formula; case; functional; remark; result
(101)-oriented α-cristobalite SiO2 with surface Si–H species at an areal density of 4.9 nm⁻²; reaction Si-H* + MoOCl4 → Si-Cl* + MoHOCl3, slab cell with a surface area of 1.63 nm²; rev-vdW-DF2//r2SCAN+rVV10; r2SCAN+rVV10 missed its lab check on barriers; "activation barrier (from the adsorbed state) 1.11 eV; transition-state energy (relative to the separated reactants) 0.69 eV"
clean Ge(100)-p(2×2) with buckled dimers; reaction PH3 → PH2* + H*, slab cell with a surface area of 1.28 nm²; HSE06-D3(BJ)//r2SCAN+rVV10; "r2SCAN+rVV10 missed its lab check on barriers; a lower path may exist"; "activation barrier (from the adsorbed state) 0.73 eV; transition-state energy (relative to the separated reactants) -0.40 eV"
Cu2O(100) with 5.6 bridging OH per nm² (a model of copper's native oxide), carrying the product of O-H* + MoCl5 → O-MoCl4* + HCl; reaction MoCl4* + H2 → MoHCl3* + HCl, 1.43 nm² cell; rev-vdW-DF2//r2SCAN+rVV10; "not checked against measurements; a lower path may exist"; "activation barrier (from the adsorbed state) 1.18 eV; transition-state energy (relative to the separated reactants) 1.15 eV"
Si0.5Ge0.5(100)-(2×1), with one H on each dimer atom; etch step (*Ge)(*GeH)(*Si)SiF + HF(g) → (*Ge)(*Si)SiF2 + *GeH2 (HF breaking the Si-Ge dimer bond), bonded neighbors of one Si in the initial state: F (1.61 Å), Si (2.36 Å), Ge (2.39 Å), Ge (2.45 Å), lateral cell area 1.22 nm²; ωB97M-V//r2SCAN+rVV10; "r2SCAN+rVV10 missed its lab check on barriers; one random arrangement of the alloy"; "activation barrier (from the adsorbed state) 1.52 eV; transition-state energy (relative to the separated reactants) 1.14 eV; reverse barrier 2.71 eV"
mono-Br-terminated Si(100)-(2×1) (one Br bonded to each dimer atom); etch step (*Si)2(*SiBr)SiBr + Br2(g) → (*Si)(*SiBr)SiBr2 + *SiBr (Br2 breaking the Si-Si back bond), A = 1.18 nm² per surface cell; HSE06-D3(BJ)//r2SCAN+rVV10; "r2SCAN+rVV10 missed its lab check on barriers; a lower path may exist"; "activation barrier (from the adsorbed state) 2.31 eV; transition-state energy (relative to the separated reactants) 2.03 eV; reverse barrier 2.20 eV; overall barrier (largest rise from any state to a later one) 2.31 eV"
hydroxylated monoclinic HfO2(-111) surface with terminal and bridging OH densities of 2.3 and 2.3 nm⁻², respectively; "reaction O-H* + O-MoO2Cl* → (O)2MoO2* + HCl (later ligand exchange; following O-H* + MoO2Cl2 → O-MoO2Cl* + HCl; the grafted Mo is bonded to two O of the surface), lateral cell area of 1.31 nm²"; r2SCAN+rVV10; "this method missed its lab check on barriers; a higher saddle may lie on the way; a lower path may exist; the saddle may be that of another motion"; "activation barrier 3.13 eV; reverse barrier (from an intermediate) 0.58 eV"
Al(111) clean surface; reaction Hf(NMe2)4 → Hf(NMe2)3* + NMe2* (dissociative adsorption), lateral cell area of 1.10 nm²; rev-vdW-DF2//r2SCAN+rVV10; "r2SCAN+rVV10 missed its lab check on barriers; a higher saddle may lie on the way; a lower path may exist; crowded by its periodic images; the saddle covers only part of the step; the saddle may be that of another motion"; "activation barrier (from the adsorbed state) 0.69 eV; transition-state energy (relative to the separated reactants) -1.07 eV; reverse barrier 0.13 eV; overall barrier (largest rise from any state to a later one) 0.69 eV"
clean TiN(100); "reaction [C4H10N]* + Ru(tmm)(CO)3 → [C4H10N]Ru(tmm)(CO)2* + CO (Ru(tmm)(CO)3 = tricarbonyl(trimethylenemethane)ruthenium) at a full inhibitor layer of butylamine (bound by BuNH2 → C4H10N* + ½ H2; 5.6 per nm²), less one molecule per cell,, slab cell with a surface area of 1.78 nm²"; rev-vdW-DF2//r2SCAN+rVV10; "not checked against measurements; a higher saddle may lie on the way; a spectator ligand has slipped on or left its metal; an unconfirmed saddle; its electronic state is in doubt"; activation barrier (from the adsorbed state) 2.59 eV
clean Ru(0001) surface; "reaction C3H7O* → C3H6O + H* at a full inhibitor layer of isopropanol (bound by iPrOH → C3H7O* + ½ H2; 3.8 per nm²), slab cell with a surface area of 1.57 nm²"; optB88-vdW//r2SCAN+rVV10; "r2SCAN+rVV10 missed its lab check on layers' densities and losses; a higher saddle may lie on the way"; activation barrier 0.92 eV
bare Mo(110); "reaction C5H9O* → C4H9* + CO* at a full inhibitor layer of pivalic acid (bound by tBuCOOH → C5H9O* + O* + ½ H2; 2.6 per nm²), 1.54 nm² cell"; r2SCAN+rVV10; this method missed its lab check on layers' densities and losses; activation barrier 1.79 eV
clean (0001) face of α-phase Al2O3; etch step PF3(g) → F (on 1 Al) + PF2 (on 1 Al and 1 O) (PF3 breaking its P-F bond), 1.37 nm² slab model; r2SCAN+rVV10; not checked against measurements; "activation barrier (from the adsorbed state) 0.30 eV; transition-state energy (relative to the separated reactants) -0.53 eV; reverse barrier 1.54 eV"
F-terminated 4H-SiC(0001) (one F per surface Si atom); etch step (*C)3SiF + H(g) → (*C)2SiHF + *C• (H• breaking the Si-C back bond, from the Si side), 0.98 nm² slab model; rev-vdW-DF2//r2SCAN+rVV10; "r2SCAN+rVV10 missed its lab check on barriers; a higher saddle may lie on the way; a lower path may exist; on the hexagonally stacked one of this polytype's two terraces; semilocal DFT tends to lower or remove radicals' barriers"; "activation barrier (from the adsorbed state) 0.84 eV; transition-state energy (relative to the separated reactants) 0.80 eV; reverse barrier 0.03 eV; overall barrier (largest rise from any state to a later one) 0.84 eV"
hydroxylated m-ZrO2(-111) slab carrying 4.5 bridging OH per nm²; reaction O-H* + Hf(NMe2)4 → O-Hf(NMe2)3* + HNMe2 (Hf(NMe2)4 = tetrakis(dimethylamido)hafnium), slab cell with a surface area of 1.33 nm²; HSE06-D3(BJ)//r2SCAN+rVV10; "r2SCAN+rVV10 missed its lab check on barriers; includes a rearrangement of the surface"; activation barrier (from the adsorbed state) 0.47 eV
amorphous Si3N4 substrate covered with NH2 at 4.3 per nm² and NH at 4.3 per nm²; etch step (*N)3Si(NH2) + HF(g) → (*N)3SiF + NH3(g) (HF replacing NH2), scission of the 1.73 Å bond at the Si with starting Si-N bonds of 1.73, 1.73, 1.79 and 1.79 Å, in-plane cell area 1.16 nm²; HSE06-D3(BJ)//r2SCAN+rVV10; "r2SCAN+rVV10 missed its lab check on barriers; its edge-sharing tetrahedra may be unusually reactive; one patch of a glass that a learned potential made; one site of one small amorphous model; the surface is metastable, as it has a lower form"; "activation barrier (from the adsorbed state) 1.14 eV; transition-state energy (relative to the separated reactants) 0.21 eV; reverse barrier (from the adsorbed products) 1.70 eV"
model Ru native oxide: disordered RuO2 overlayer on Ru(0001), 3.8 OH per nm²; reaction O-H* + Hf(NMe2)4 → O-Hf(NMe2)3* + HNMe2 (Hf(NMe2)4 = tetrakis(dimethylamido)hafnium), slab cell with a surface area of 1.57 nm²; RPBE//r2SCAN+rVV10; "r2SCAN+rVV10 missed its lab check on barriers; a structure isn't fully relaxed; includes a change of the surface's moments; includes a rearrangement of the surface; its electronic state is in doubt; one patch of a glass that a learned potential made"; activation barrier (from the adsorbed state) -0.17 eV
amorphous SiBCN (hydrogen content 8 at.%, cell composition Si28B24N54C8H10); reaction Si-C + HBr → Si-Br + H-C of one molecule with one Si-C bond, at the bond site of the lowest-energy saddle point identified; r2SCAN+rVV10; "barely checked against measurements; the glass is a bond-switching model; this glass's gap and easiest reactions may be those of defects; probably about 0.2 eV too low, to judge by coupled cluster on molecules; the molecule may have easier ways to react"; activation barrier (from the molecule's lowest state beside the bond) 1.60 eV
SrO termination of the clean tetragonal SrTiO3(001) surface; "etch step *OH + *OH → *O + H2O(g) (H2O forming from OH and a neighbouring OH; once the site has reacted with 2 HF), A = 1.21 nm² per surface cell"; ωB97M-V//r2SCAN+rVV10; "not checked against measurements; the initial surface may have a lower form"; "activation barrier 0.89 eV; reverse barrier (from an intermediate) 0.16 eV"
OH-terminated a-MoO3 (4.1 OH/nm²) as a model for molybdenum native oxide; reaction O-H* + Mo(cht)(CO)3 → O-Mo(CO)3(cht·H)* (Mo(cht)(CO)3 = tricarbonyl(cycloheptatriene)molybdenum), slab cell with a surface area of 1.46 nm²; r2SCAN+rVV10; "this method missed its lab check on barriers; an electron probably moves on adsorption; its electronic state is in doubt; one patch of a glass that a learned potential made"; activation barrier (from the adsorbed state) 2.05 eV
fluorinated β-Ga2O3(010) with 11.6×10¹⁴ F/cm²; ligand transfer F* + Al(C2H5)3 → C2H5* + AlF(C2H5)2, which hands C2H5 to a top Ga atom (originally bonded to 3 F and 2 O), A = 1.37 nm² per surface cell; r2SCAN+rVV10; "this method missed its lab check on barriers; a ligand has nearly transferred in the adsorbed state; the saddle may be that of another motion; the surface is metastable, as it has a lower form"; activation barrier (from the adsorbed state) 0.30 eV
amorphous InGaZnO4 with 6.9 OH per nm²; etch step *In + *OH + HF(g) → *In-F + H2O(g) (HF turning OH into H2O, with its F going to In), 1.16 nm² cell; r2SCAN+rVV10; "not checked against measurements; a higher saddle may lie on the way; one patch of a glass that a learned potential made; the saddle covers only a later part of the step; the surface is metastable, as it has a lower form"; "activation barrier (from the start of the path) 0.02 eV; transition-state energy (relative to the separated reactants) -1.02 eV; overall barrier (largest rise from any state to a later one, desorption included) 0.68 eV"
Rh(111) clean surface; reaction Cu(acac)2 → Cu(acac)* + acac* (dissociative adsorption), lateral cell area of 0.99 nm²; r2SCAN+rVV10; "this method missed its lab check on barriers; a higher saddle may lie on the way; crowded by its periodic images; r2SCAN+rVV10's magnetism here may be an artefact; the saddle covers only a later part of the step"; "activation barrier (from the start of the path) 0.56 eV; transition-state energy (relative to the separated reactants) -2.80 eV; reverse barrier 0.61 eV; overall barrier (largest rise from any state to a later one) 0.56 eV"
bare ZrN(100); "etch step *NH + HCl(g) → Cl (on 1 Zr) + *NH-H (HCl splitting its H-Cl bond; once the site has reacted with 1 HCl), 1.36 nm² cell"; rev-vdW-DF2//r2SCAN+rVV10; "not checked against measurements; a barrierless path may exist"; "activation barrier (from the adsorbed state) 0.41 eV; transition-state energy (relative to the separated reactants) -0.22 eV; reverse barrier 1.67 eV"
amorphous hydrogenated silicon with 10 at.% hydrogen content (simulated as H12Si108); reaction Si-Si + H2O → Si-OH + H-Si of one molecule with one Si-Si bond, at the bond site of the lowest-energy saddle point identified; r2SCAN+rVV10; "barely checked against measurements; a learned potential made the glass; probably about 0.2 eV too low, to judge by coupled cluster on molecules"; activation barrier (from the molecule's lowest state beside the bond) 1.11 eV
otherwise clean pseudomorphic Si0.75Ge0.25(001)-2×1 on Si (−1.0% in-plane strain); reaction Cl* + H* → HCl(g) (recombinative desorption) at neighbouring atoms of two dimers in one row (Si-Cl and Si-H), lateral cell area of 2.36 nm²; RPBE//r2SCAN+rVV10; "r2SCAN+rVV10 missed its lab check on barriers; one random arrangement of the alloy; the saddle may be that of another motion"; "activation barrier 2.08 eV; reverse barrier (from the adsorbed products) 0.06 eV; overall barrier (largest rise from any state to a later one, desorption included) 2.08 eV"